Relaxed structures from a DFT study of HCO adsorbed on Al/Ru-terminated RuAl(110)

They can include metastable forms and reference structures, such as a clean host or a free molecule. Learned potentials proposed many of the starting structures, and made any amorphous part.

A slab (Al32CHORu32), relaxed in rev-vdW-DF2 with the first 32 atoms held:
67
Lattice="10.3674 0 0 -3.4558 9.7744 0 0 0 22.5" pbc="T T F"
Ru 0.864 1.222 6
Al 3.456 1.222 6
Ru 6.048 1.222 6
Al 8.639 1.222 6
Al 0 3.665 6
Ru 2.592 3.665 6
Al 5.184 3.665 6
Ru 7.776 3.665 6
Ru -0.864 6.109 6
Al 1.728 6.109 6
Ru 4.32 6.109 6
Al 6.912 6.109 6
Al -1.728 8.553 6
Ru 0.864 8.553 6
Al 3.456 8.553 6
Ru 6.048 8.553 6
Al 0 0 8.116
Ru 2.592 0 8.116
Al 5.184 0 8.116
Ru 7.776 0 8.116
Ru -0.864 2.444 8.116
Al 1.728 2.444 8.116
Ru 4.32 2.444 8.116
Al 6.912 2.444 8.116
Al -1.728 4.887 8.116
Ru 0.864 4.887 8.116
Al 3.456 4.887 8.116
Ru 6.048 4.887 8.116
Ru -2.592 7.331 8.116
Al 0 7.331 8.116
Ru 2.592 7.331 8.116
Al 5.184 7.331 8.116
Al 3.463 1.228 10.207
Ru 6.05 1.216 10.203
Al 8.634 1.223 10.21
Al -0.01 3.661 10.245
Ru 2.572 3.665 10.246
Al 5.182 3.664 10.203
Ru 7.776 3.663 10.212
Ru -0.856 6.105 10.212
Al 1.752 6.137 10.159
Ru 4.326 6.099 10.213
Al 6.907 6.109 10.212
Al -1.743 8.547 10.198
Al 3.449 8.544 10.224
Ru 6.038 8.547 10.198
Ru 0.854 8.559 10.203
Ru 0.869 1.238 10.256
Al 10.358 0.002 12.305
Ru 4.389 2.424 12.296
Al 6.956 2.432 12.327
Al 3.46 4.858 12.347
Ru 6.025 4.875 12.31
Al 8.565 4.944 12.289
Al -0.021 7.317 12.338
Ru 2.556 7.265 12.309
Al 5.159 7.323 12.348
Ru 7.753 7.357 12.301
Ru -0.819 9.713 12.274
Al 1.767 9.738 12.34
Ru 4.34 9.764 12.301
Al 1.864 2.366 12.408
Ru -0.881 2.55 12.4
Ru 0.845 4.928 12.371
C 0.177 3.685 13.793
O 0.78 2.464 13.955
H -0.296 4.059 14.719

A slab (Al32CHORu32), relaxed in rev-vdW-DF2 with the first 32 atoms held:
67
Lattice="10.3674 0 0 -3.4558 9.7744 0 0 0 22.5" pbc="T T F"
Ru 0.864 1.222 6
Al 3.456 1.222 6
Ru 6.048 1.222 6
Al 8.639 1.222 6
Al 0 3.665 6
Ru 2.592 3.665 6
Al 5.184 3.665 6
Ru 7.776 3.665 6
Ru -0.864 6.109 6
Al 1.728 6.109 6
Ru 4.32 6.109 6
Al 6.912 6.109 6
Al -1.728 8.553 6
Ru 0.864 8.553 6
Al 3.456 8.553 6
Ru 6.048 8.553 6
Al 0 0 8.116
Ru 2.592 0 8.116
Al 5.184 0 8.116
Ru 7.776 0 8.116
Ru -0.864 2.444 8.116
Al 1.728 2.444 8.116
Ru 4.32 2.444 8.116
Al 6.912 2.444 8.116
Al -1.728 4.887 8.116
Ru 0.864 4.887 8.116
Al 3.456 4.887 8.116
Ru 6.048 4.887 8.116
Ru -2.592 7.331 8.116
Al 0 7.331 8.116
Ru 2.592 7.331 8.116
Al 5.184 7.331 8.116
Ru 0.884 1.212 10.212
Ru 6.053 1.222 10.221
Al 8.653 1.226 10.215
Al -0.009 3.659 10.205
Ru 2.591 3.67 10.221
Al 5.188 3.67 10.173
Ru 7.773 3.664 10.205
Ru -0.864 6.106 10.213
Al 1.728 6.122 10.215
Ru 4.32 6.106 10.204
Al 6.909 6.105 10.217
Al -1.732 8.546 10.203
Al 3.453 8.541 10.205
Ru 0.849 8.568 10.212
Ru 6.045 8.551 10.213
Al 3.46 1.227 10.278
Al 0 0.015 12.345
Al 6.95 2.414 12.338
Ru -0.85 2.456 12.305
Al 1.715 2.469 12.296
Ru 6 4.819 12.292
Ru 0.829 4.892 12.29
Al 3.417 4.913 12.338
Al 8.593 4.894 12.338
Ru -2.584 7.341 12.292
Al 0.015 7.335 12.345
Ru 2.601 7.347 12.305
Al 5.207 7.288 12.338
Ru 4.337 9.742 12.289
Al 1.758 9.77 12.296
Ru -0.879 9.752 12.409
Ru 4.31 2.428 12.493
C 3.74 1.623 14.168
O 3.024 0.609 14.402
H 4.13 2.174 15.061
